bare C54-TiSi2(001), surface Ti atom (bonded to 8 Si, and to C of the adsorbate; 0.1 Å below the adsorbate-free surface's top heavy atom) beside reacted GaMe3 (split into C2H6Ga (on Si and Ti) and CH3 (on Si and Ti)), coverage 0.64 per nm² by PBEsol ΔSCF on r²SCAN+rVV10 geometries (remark: its lab check passed, but had no case like this; the thin slab distorts; the surface is metastable, as it has a lower form; other products may be lower) => ΔE<sub>B</sub>(Ti 2p3/2) relative to the substrate line 0.30 eV
(111)-oriented TiN with O on every N site of the next growth layer and H attached to one of every three such O atoms, surface Ti atom (bonded to 3 O, and to O and C of the adsorbate; 0.7 Å above the adsorbate-free surface's top heavy atom) beside intact adsorbed benzaldehyde, coverage 1.08 per nm² by PBEsol ΔSCF on r²SCAN+rVV10 geometries (remark: its lab check passed, but had no case like this; an idealized termination; a bond of the surface opens) => ΔE<sub>B</sub>(Ti 2p3/2) relative to the substrate line 0.54 eV
bare W(110) slab, Ti atom (in C6H18N3Ti; bonded to 3 N, and to 2 W of the surface) of the adsorbed product of the step Ti(NMe2)4 → Ti(NMe2)3* + NMe2*, coverage 0.88 per nm² by PBEsol ΔSCF on r²SCAN+rVV10 geometries (remark: not checked against measurements; the product may have lower forms; less sure for a transition metal in a compound) => core-level Ti 2p3/2 binding-energy shift (relative to Ti bonded to 4 N in gaseous Ti(NMe2)4, after adding the adsorbate-free surface's work function) -1.14 eV
(001)-oriented anatase TiO<sub>2</sub> after surface hydroxylation (4.7 × 10¹⁴ terminal OH groups/cm²), surface Ti atom (bonded to 5 O, and to O of the adsorbate; 1.5 Å below the adsorbate-free surface's top heavy atom) beside the adsorbed product of the step O-Ti(OiPr)3* + H2O → O-Ti(OH)(OiPr)2* + iPrOH (earlier: Ti(OiPr)4 binds at O-H and loses OiPr as iPrOH), coverage 0.78 per nm² by PBEsol ΔSCF on r²SCAN+rVV10 geometries (remark: its lab check passed, but had no case like this; the real surface's full reconstruction is left out; the product may have lower forms; less sure for a transition metal in a compound) => ΔE<sub>B</sub>(Ti 2p3/2) relative to the substrate line -0.21 eV